Nd₂O₂S (neodymium oxysulphide) in No. 164, hole transport by r²SCAN + spin-orbit coupling -> Seebeck coefficient at 600 K (doping 1e+18 per cm³) 679 μV/K, Seebeck coefficient at 600 K (doping 1e+19 per cm³) 481 μV/K, Seebeck coefficient at 600 K (doping 1e+20 per cm³) 289 μV/K, Seebeck coefficient at 600 K (doping 1e+21 per cm³) 122 μV/K
Na₂PtH₄ in No. 139, hole transport by HSE06 + spin-orbit coupling -> Seebeck coefficient at 600 K (doping 1e+18 per cm³) 777 μV/K, Seebeck coefficient at 600 K (doping 1e+19 per cm³) 578 μV/K, Seebeck coefficient at 600 K (doping 1e+20 per cm³) 380 μV/K, Seebeck coefficient at 600 K (doping 1e+21 per cm³) 184 μV/K
ZnTiN2 in Pna21, electrons by r²SCAN + spin-orbit coupling -> Seebeck coefficient at 600 K (doping 1e+18 per cm³) -665 μV/K, Seebeck coefficient at 600 K (doping 1e+19 per cm³) -468 μV/K, Seebeck coefficient at 600 K (doping 1e+20 per cm³) -276 μV/K, Seebeck coefficient at 600 K (doping 1e+21 per cm³) -131 μV/K
rocksalt zinc monoselenide, hole transport by r²SCAN + spin-orbit coupling (remark: The undoped crystal's own electrons and holes change the coefficient by 10 μV/K or more up to 10²¹ per cm³ at 300 K, up to 10²¹ at 600 K and up to 10²¹ at 900 K, and the second set's often at heavier doping and lower temperature too. Those values hang on the overlap, and on giving electrons and holes the same relaxation time. r2SCAN can close a real gap. HSE06 gives these bands no gap) -> Seebeck coefficient at 600 K (doping 1e+18 per cm³) 48 μV/K, Seebeck coefficient at 600 K (doping 1e+19 per cm³) 49 μV/K, Seebeck coefficient at 600 K (doping 1e+20 per cm³) 52 μV/K, Seebeck coefficient at 600 K (doping 1e+21 per cm³) 68 μV/K